DFT results

DFT (r2SCAN) predicts that ZnCu2Ge2 (space group P3m1) has a D_calc of 6.80 g/cm³, a formation energy with respect to competing phases of 26 meV/atom, a cohesive energy of 3.43 eV/atom and a density of states at the Fermi energy of 0.17 per eV per atom.
hybrid DFT (HSE06) gives InAgI2 (space group I4/mcm) a calculated energy gap of 1.28 eV.
hybrid DFT (HSE06) predicts that Ag4KCsTe2Se (space group C2/m) has a calculated minimum direct band gap of 0.62 eV and a calculated energy gap including spin-orbit interaction of 0.56 eV.
DFT (r2SCAN) predicts that V4SiC3 (space group P63/mmc) has an E_f of -0.56 eV/atom.